DFT results

- Si-O bond breaking by HF2⁻(aq) in SiO2 modeled as a Si(OH)3-OSiH3 cluster, 3 further explicit waters, etchant at 1 mol/L, associative path: r2SCAN-D4/SMD//B3LYP-D4 (remark: this method missed its lab check) free energy of the pre-reaction complex with respect to the isolated reactants at 25 °C 1.5 kJ mol⁻¹, ΔG‡(TS1) vs. separated reactants (Si–F formation + H transfer, 25 °C) 34.6 kJ mol⁻¹, ΔG(INT) vs. separated reactants (adduct, 25 °C) 24.8 kJ mol⁻¹, G(TS2) − G(separated reactants) for Si–O bond breaking with H transfer at 25 °C 34.9 kJ mol⁻¹, ΔG_PC relative to isolated reactants (T = 25 °C) -4.6 kJ mol⁻¹
- reaction Mo(cyclo[CCHCHCHCHCH])(C6H6)* → Mo(C6H6)* + cyclo[CCHCHCHCHCH]* on Si-terminated tetragonal MoSi2(112): harmonic transition-state theory on optB88-vdW//rev-vdW-DF2 (remark: the same calculation in rev-vdW-DF2 missed its lab check on barriers; the path may rise further; only an estimate, as no saddle converged) 200 °C forward rate constant, log10(k/s⁻¹) 5.6, 300 °C forward rate constant, log10(k/s⁻¹) 6.9, 400 °C forward rate constant, log10(k/s⁻¹) 7.7, log10 of the reverse rate coefficient in s⁻¹ per surface site at 300 °C, for unit coverages of the reacting species -4.6
- O vacancy near the interface between amorphous HfO2 and monolayer WSe2, HfO2 on top, 2.0 Å into the amorphous HfO2 from interface 2, at a site bonded to 3 Hf: TASK (remark: one site in one model; the defect moves or rebonds away from this site; a lower structure may be missing; the same calculation in HSE06 missed its lab check) CTL (+2/0) referenced to the VBM of single-layer WSe2 0.48 eV
- neutral Ge–O bond hydrolysis in Ge(OGeH3)(OH)2–OGeH3 (GeO2 cluster model) in water, 3 further explicit waters, in pure water, associative path: ωB97M-V/SMD//B3LYP-D4 (remark: this method missed its lab check) free energy of the pre-reaction complex with respect to the isolated reactants at 25 °C 13.5 kJ mol⁻¹, Gibbs free energy of the first intermediate (adduct) relative to the separated reactants at 25 °C 32.7 kJ mol⁻¹, ΔG of the second intermediate vs. separated reactants (adduct, 25 °C) 66.2 kJ mol⁻¹, G_rel of the 3rd intermediate (adduct, T = 25 °C, zero at isolated reactants) 33.5 kJ mol⁻¹, fourth transition-state free energy with respect to infinitely separated reactants (germanium–oxygen bond cleavage, 25 °C) 37.3 kJ mol⁻¹, ΔG_PC relative to isolated reactants (T = 25 °C) 18.4 kJ mol⁻¹
- three-layer MoS2/WS2/MoS2 van der Waals heterostructure with the bottom-to-top stacking sequence AbA BaB AbA, sites lettered from the bottom, anions in capitals, strained to a common lattice: rev-vdW-DF2 (remark: not checked against measurements) vdW gap d_vdW between layers 1 and 2 from the bottom (atomic plane to atomic plane) 3.053 Å, vdW gap d_vdW between layers 2 and 3 from the bottom (atomic plane to atomic plane) 3.053 Å
- standard-density a-SiO2 network prepared by the bond-switch technique, one NH3 molecule: r2SCAN+rVV10 (remark: not checked against measurements; the glass is a bond-switching model; in some cells a lower path may be missing) energy barrier for permeation from the gas phase to the highest saddle point on the most favourable path through the glass, median across 5 simulation cells 0.36 eV, activation energy for permeation with ZPE correction (peak of the most favourable route through the glass, measured from the free gas, median across 5 cells) 0.50 eV, median diffusion activation energy E_D (5 cells, maximum along the most favourable pathway through the glass, measured from the most stable site) 1.09 eV, diffusion activation barrier E_D with zero-point vibrational energy (deepest well to the highest point on the easiest path through the amorphous matrix, median for 5 cells) 1.10 eV
- cubic boron nitride in #216, in tension along [100], other stresses relaxed: r²SCAN interatomic distance of the most elongated B-N neighbor pair at 0% strain in tension 1.563 Å, interatomic distance of the most elongated B-N neighbor pair at 1% strain in tension 1.567 Å, interatomic distance of the most elongated B-N neighbor pair at 2.5% strain in tension 1.572 Å, interatomic distance of the most elongated B-N neighbor pair at 5% strain in tension 1.582 Å, interatomic distance of the most elongated B-N neighbor pair at 7.5% strain in tension 1.594 Å, interatomic distance of the most elongated B-N neighbor pair at 10% strain in tension 1.606 Å
- organosilicate glass (SiCOH) with CH2 as a quarter of its bridges (modelled as Si32C16O48H32), reaction Si-O + NH3 → Si-NH2 + H-O of one molecule with one Si-O bond, at one 1.62 Å bond picked for a low transition state, with the attacked Si bonded to 4 O, and the leaving O to 2 Si at an angle of 162° to the bond: rev-vdW-DF2 on r2SCAN+rVV10 geometries (remark: barely checked against measurements; the glass is a bond-switching model; probably about 0.2 eV too low, to judge by coupled cluster on molecules) relative TS energy ΔE_TS (w.r.t. the gas-phase reactant and guest-free glass) 0.99 eV, activation barrier ΔE‡ referenced to the molecule's most stable precursor state at the bond 1.25 eV
- SiO adsorbate on γ-phase TiAl(110) with Al termination: detailed balance with unit sticking on RPBE//rev-vdW-DF2 (remark: the same calculation in rev-vdW-DF2 missed its lab check on binding energies; some starts fell apart, so it may be short-lived) desorption rate constant at 200 °C, log10(k/s⁻¹) -7.1, desorption rate constant at 300 °C, log10(k/s⁻¹) -3.0, desorption rate constant at 400 °C, log10(k/s⁻¹) -0.2
- Cl-atom loss on electron ionization of gaseous HfCl(OH)2 (products: Hf(OH)2⁺ + Cl + 2 e⁻): ωB97M-V//ωB97X-D3(BJ) (remark: not checked against measurements) thermochemical threshold at 0 K 11.70 eV
- reaction in water in which peracetic acid oxidizes the Si–Si bond of SiH2(OH)–SiH(SiH3)2 (a molecular model of silicon), 3 further explicit waters, etchant at 1 mol/L, an alternative to the lowest path found, multistep oxidation: ωB97M-V/SMD//B3LYP-D4 (remark: this method missed its lab check) Gibbs free energy of activation ΔG‡ at 25 °C for the greatest climb from the reactants or any previously reached minimum 82.7 kJ mol⁻¹
- hexagonal tantalum nitride in #187, Ti replacing Ta, rich limits set by the pure elements or spontaneous vacancies, ignoring other compounds: PBEsol on r2SCAN geometries (remark: not checked against measurements) heat of solution of bulk titanium at the Ta-rich limit -0.73 eV, heat of solution of bulk titanium at the N-rich limit -3.40 eV
- gas-phase dissociative ionization e⁻ + Cu(acac)(PF3) → Cu(PF3) + acac⁺ (rearranged) + 2 e⁻, acac: acetylacetonato: PBE0-D3(BJ)//ωB97X-D3(BJ) (remark: not checked against measurements) thermochemical threshold at 0 K 12.75 eV
- SiCl3CH3 on the Ni/Si-terminated (111) surface of NiSi: detailed balance with unit sticking on r2SCAN+rVV10//rev-vdW-DF2 (remark: the same calculation in rev-vdW-DF2 missed its lab check on binding energies) desorption rate constant at 200 °C, log10(k/s⁻¹) 11.7, desorption rate constant at 300 °C, log10(k/s⁻¹) 12.3, desorption rate constant at 400 °C, log10(k/s⁻¹) 12.8
- gas-phase reaction SnMe3I → SnMe3 + I: PBE0-D3(BJ) DH_298 (bond dissociation enthalpy) 295.0 kJ mol⁻¹, ΔS(298 K, 1 bar) for the reaction 132 J/(mol K)
- the reaction C2H5* + O* → C2H4* + OH* on Mo(111): optB88-vdW//rev-vdW-DF2 (remark: not checked against measurements) reaction energy with each species adsorbed separately 0.27 eV